{"compound": "Cs2TlSb", "space_group": "Imm2", "system": "As substituting for Sb, 1 in 9", "method": "HSE06 hybrid DFT", "remark": "doubtful", "calculated largest energy gap near the Fermi level [eV]": 0.557, "calculated HOMO-LUMO energy gap ΔEHL [eV]": 0.557}
{"compound": "HP2-SiS2", "space_group": "P21/c", "method": "r2SCAN meta-GGA", "calculated largest energy gap near the Fermi level [eV]": 3.192, "calculated HOMO-LUMO energy gap ΔEHL [eV]": 3.192}
{"compound": "AsGa7Sb6", "space_group": "Imm2", "method": "r2SCAN meta-GGA", "calculated largest energy gap near the Fermi level [eV]": 0.293, "calculated HOMO-LUMO energy gap ΔEHL [eV]": 0.293}
{"compound": "KS4SiY", "space_group": "P2_1", "method": "HSE06 hybrid DFT", "calculated largest energy gap near the Fermi level [eV]": 3.889, "calculated HOMO-LUMO energy gap ΔEHL [eV]": 3.889}
{"compound": "Au2MgO4", "space_group": "C2/c", "system": "neutral antisite gold on the magnesium sublattice (Au_Mg), 28-atom cell", "method": "HSE06 hybrid DFT", "calculated largest energy gap near the Fermi level [eV]": 1.628, "calculated HOMO-LUMO energy gap ΔEHL [eV]": 1.628, "M_tot per cell [μB]": 1, "largest local spin magnetic moment μ_spin [μB]": 0.553}
{"compound": "InAl3AsSb3", "space_group": "Amm2", "method": "HISS", "calculated largest energy gap near the Fermi level [eV]": 1.280, "calculated HOMO-LUMO energy gap ΔEHL [eV]": 1.280}
{"compound": "Cd3Mg2Te6Zn", "space_group": "P-4m2", "method": "r²SCAN+D4", "calculated largest energy gap near the Fermi level [eV]": 1.749, "calculated HOMO-LUMO energy gap ΔEHL [eV]": 1.749}
{"compound": "C", "space_group": "Fd-3m", "method": "WC", "calculated largest energy gap near the Fermi level [eV]": 4.082, "calculated HOMO-LUMO energy gap ΔEHL [eV]": 4.082, "expt.": "band gap 5.47 eV (diamond, undoped)"}
{"compound": "INaNiO6", "space_group": "P312", "system": "neutral nickel interstitial (Ni_i), 27-atom cell", "method": "HSE06 hybrid DFT", "calculated largest energy gap near the Fermi level [eV]": 2.352, "calculated HOMO-LUMO energy gap ΔEHL [eV]": 2.352, "M_tot per cell [μB]": 4, "largest local spin magnetic moment μ_spin [μB]": 0.884}
{"compound": "CsI2K2ORb", "space_group": "I4mm", "system": "neutral antisite cesium on the rubidium sublattice (Cs_Rb), 35-atom cell", "method": "DD-PBE0", "calculated largest energy gap near the Fermi level [eV]": 4.039, "calculated HOMO-LUMO energy gap ΔEHL [eV]": 4.039}
{"compound": "ZnCrAlS4", "space_group": "Imma", "system": "Si substituting for Al, 1 in 4", "method": "GGA-PBEsol", "calculated largest energy gap near the Fermi level [eV]": 0.229, "calculated HOMO-LUMO energy gap ΔEHL [eV]": 0.000}
{"compound": "Mg3Nb6O11", "space_group": "P-3m1", "system": "magnesium-site germanium (Ge_Mg) (6-fold site), 1 in 6", "method": "r²SCAN0", "calculated largest energy gap near the Fermi level [eV]": 2.276, "calculated HOMO-LUMO energy gap ΔEHL [eV]": 2.276}
{"compound": "beta-Al2O5Ti", "space_group": "Cmcm", "system": "aluminum-site palladium (Pd_Al), 12.5% Pd", "method": "HSE06 hybrid DFT", "calculated largest energy gap near the Fermi level [eV]": 2.700, "calculated HOMO-LUMO energy gap ΔEHL [eV]": 2.700, "M_tot per cell [μB]": 1, "largest local spin magnetic moment μ_spin [μB]": 0.606}
{"compound": "B2PSb", "space_group": "R3m", "method": "WC", "calculated largest energy gap near the Fermi level [eV]": 0.286, "calculated HOMO-LUMO energy gap ΔEHL [eV]": 0.286}
{"compound": "AgAlGeO4", "space_group": "I-4", "method": "WC", "calculated largest energy gap near the Fermi level [eV]": 1.627, "calculated HOMO-LUMO energy gap ΔEHL [eV]": 1.627}
{"compound": "O8Sr2Ti3", "space_group": "C2/m", "system": "titanium-site scandium (Sc_Ti) (site 2 of 2), 1 in 6", "method": "r²SCAN-L", "calculated largest energy gap near the Fermi level [eV]": 2.880, "calculated HOMO-LUMO energy gap ΔEHL [eV]": 0.000}
{"compound": "CdMgTe6Zn4", "space_group": "P3m1", "system": "zinc-site mercury (Hg_Zn) (site 4 of 4), 1 in 12", "method": "r²SCANh", "calculated largest energy gap near the Fermi level [eV]": 1.867, "calculated HOMO-LUMO energy gap ΔEHL [eV]": 1.867}
{"compound": "KLiMgO2", "space_group": "C2/m", "method": "GGA-PBEsol", "calculated largest energy gap near the Fermi level [eV]": 3.490, "calculated HOMO-LUMO energy gap ΔEHL [eV]": 3.490}
{"compound": "Mg2S4SeZn3", "space_group": "I-4m2", "system": "sulfur-site phosphorus (P_S) (next to 4 Zn), 1 in 12", "method": "HSE06 hybrid DFT", "calculated largest energy gap near the Fermi level [eV]": 2.189, "calculated HOMO-LUMO energy gap ΔEHL [eV]": 0.748, "M_tot per cell [μB]": 1, "largest local spin magnetic moment μ_spin [μB]": 0.384}
{"compound": "O4TiZn2", "space_group": "Imma", "system": "neutral zinc vacancy (V_Zn) (4-fold site), 28-atom cell", "method": "HSE06 hybrid DFT", "remark": "doubtful: the moment doesn't fit the electron count, so bands are partly filled on this k-mesh", "calculated largest energy gap near the Fermi level [eV]": 2.666, "calculated HOMO-LUMO energy gap ΔEHL [eV]": 0.000, "M_tot per cell [μB]": 1, "largest local spin magnetic moment μ_spin [μB]": 0.331, "expt.": "undoped O4TiZn2 (cubic inverse spinel, Fd-3m): optical gap 3.44 eV (direct Tauc plot, phase assigned within multiphase powder, diffuse reflectance Tauc plot)"}
{"compound": "HfSnO4", "space_group": "I-4m2", "method": "HSE06 hybrid DFT", "calculated largest energy gap near the Fermi level [eV]": 4.898, "calculated HOMO-LUMO energy gap ΔEHL [eV]": 4.898}
{"compound": "InGa4Al3P8", "space_group": "P-4m2", "method": "SCAN+rVV10", "calculated largest energy gap near the Fermi level [eV]": 1.656, "calculated HOMO-LUMO energy gap ΔEHL [eV]": 1.656}
{"compound": "BC4CuN4", "space_group": "P-43m", "system": "boron-site gallium (Ga_B), 1 in 4", "method": "DD-r²SCANH", "calculated largest energy gap near the Fermi level [eV]": 6.137, "calculated HOMO-LUMO energy gap ΔEHL [eV]": 6.137}
{"compound": "rhombohedral LaAlO3", "space_group": "R-3c", "system": "Pd substituting for Al, 1 in 8", "method": "HSE06 hybrid DFT", "remark": "doubtful", "calculated largest energy gap near the Fermi level [eV]": 1.641, "expt.": "undoped LaAlO3 (perovskite, R-3c): band gap 5.6 eV"}
{"compound": "AgBr2ClCs", "space_group": "I4/mmm", "method": "HSE06 hybrid DFT", "calculated largest energy gap near the Fermi level [eV]": 2.561, "calculated HOMO-LUMO energy gap ΔEHL [eV]": 0.000}
{"compound": "CdHgSe8Zn6", "space_group": "P-42m", "system": "neutral selenium vacancy (V_Se) (next to 1 Cd and 3 Zn), 32-atom cell", "method": "PBEsol0", "calculated largest energy gap near the Fermi level [eV]": 2.381, "calculated HOMO-LUMO energy gap ΔEHL [eV]": 2.381}
{"compound": "BaAl4O7", "space_group": "Pmn21", "method": "evGW0@r²SCAN", "calculated largest energy gap near the Fermi level [eV]": 7.245, "calculated HOMO-LUMO energy gap ΔEHL [eV]": 7.245}
{"compound": "O12UY6", "space_group": "R-3", "system": "neutral yttrium interstitial (Y_i), 38-atom cell", "method": "GGA-PBEsol", "calculated largest energy gap near the Fermi level [eV]": 2.750, "calculated HOMO-LUMO energy gap ΔEHL [eV]": 0.000}
{"compound": "Mg3BN3", "space_group": "P63/mmc", "method": "M08-HX", "calculated largest energy gap near the Fermi level [eV]": 4.836, "calculated HOMO-LUMO energy gap ΔEHL [eV]": 4.836}
{"compound": "ZnS", "space_group": "Cm", "system": "Se substituting for Zn (site 2 of 5), 1 in 15", "method": "GGA-PBEsol", "calculated largest energy gap near the Fermi level [eV]": 1.302, "calculated HOMO-LUMO energy gap ΔEHL [eV]": 1.302, "expt.": "undoped ZnS (β, zincblende, F-43m): band gap 3.84 eV"}
{"compound": "ordered Ga0.5Al0.5Sb", "space_group": "C222", "system": "neutral antisite gallium on the aluminum sublattice (Ga_Al) (site 2 of 2), 24-atom cell", "method": "DD-RSH-CAM", "calculated largest energy gap near the Fermi level [eV]": 1.171, "calculated HOMO-LUMO energy gap ΔEHL [eV]": 1.171}
{"compound": "ordered Mg0.5Zn0.5S", "space_group": "P-4m2", "system": "under +1.5% of biaxial strain in the (001) plane", "method": "GGA-PBEsol", "calculated largest energy gap near the Fermi level [eV]": 2.424, "calculated HOMO-LUMO energy gap ΔEHL [eV]": 2.424}